First-principles data

C2Nb3P2Sc (space group P3m1, #156) / r2SCAN+rVV10+SOC / energy of formation -1.02 eV per atom
Ni7PtSn8 (space group P-3m1) / GGA-PBEsol / energy of formation -0.34 eV per atom
Fe3Rh (space group Fm-3m) / GGA-PBEsol / energy of formation 0.03 eV per atom
Ti6Ga2O (titanium gallium oxide) (space group Fm-3m, #225) / GGA-PBEsol / energy of formation -0.95 eV per atom
intermetallic Ag2In3Sn (space group C2/m, #12) / r2SCAN meta-GGA / energy of formation 0.08 eV per atom
intermetallic TaCo8 (space group I4/mmm, #139), spins ferromagnetic / HSE06 hybrid DFT (remark: doubtful: it includes the strain energy of another functional's geometry) / energy of formation -0.03 eV per atom
Hf3S5TaTe3 (space group P3m1, #156) / optB88-vdW / energy of formation -1.32 eV per atom
intermetallic Ir2Co8NiPt (space group C2, #5) / GGA-PBEsol / energy of formation 0.03 eV per atom
GaNbO4 (gallium niobium oxide) (space group P1, #1), P1 order with 59% unlike pairs / optB88-vdW (remark: doubtful: it includes the strain energy of another functional's geometry) / energy of formation -2.55 eV per atom
Ca2HfTiO6 (calcium hafnium titanium oxide) (space group I4/m, #87) / HSE06 hybrid DFT / energy of formation -3.40 eV per atom
intermetallic Ni2In (space group Cmcm, #63) / DFT-LDA (remark: doubtful: it includes the strain energy of another functional's geometry) / energy of formation -0.03 eV per atom
In2GaAlSb4 (indium gallium aluminum antimonide) (space group Amm2, #38) / vdW-DF-C09 / energy of formation -0.07 eV per atom
ZrPd2NiSi4 (zirconium palladium nickel silicide) (space group Pm, #6) / HSE06 hybrid DFT (remark: doubtful: it includes the strain energy of another functional's geometry) / energy of formation -0.55 eV per atom
intermetallic MnCo2Zn3 (space group Cmmm, #65) / MACE-MPA-0 (machine-learned potential) / energy of formation -0.01 eV per atom
intermetallic Ti2WMn3 (space group P4/mmm, #123) / GGA-PBEsol / energy of formation -0.27 eV per atom
Au2CuAs (gold copper arsenide) (space group P4/mmm, #123) / MS0 / energy of formation 0.06 eV per atom
InPTeZn (space group R3m, #160) / r2SCAN meta-GGA / energy of formation -0.47 eV per atom
intermetallic NaCd4Bi3 (space group P4/mmm, #123) / HSE06 hybrid DFT (remark: doubtful: it includes the strain energy of another functional's geometry) / energy of formation -0.07 eV per atom
intermetallic MnRhCoAl (space group P-43m, #215) / HSE06 hybrid DFT (remark: doubtful: it includes the strain energy of another functional's geometry) / energy of formation -0.63 eV per atom
CdGeI4 (space group C2/m) / r2SCAN+rVV10 / energy of formation -0.76 eV per atom
intermetallic LaYMn2Al6 (space group Fm-3m, #225) / DFT-LDA / energy of formation -0.32 eV per atom
NbO8SiSrV (space group P3, #143) / r2SCAN meta-GGA / energy of formation -2.84 eV per atom
Eu2STe (space group Pmc21, #26) / GGA-PBEsol / energy of formation -1.79 eV per atom
Mg2LaWO6 (magnesium lanthanum tungsten oxide) (space group R3, #146) / RPA@r2SCAN / energy of formation -2.81 eV per atom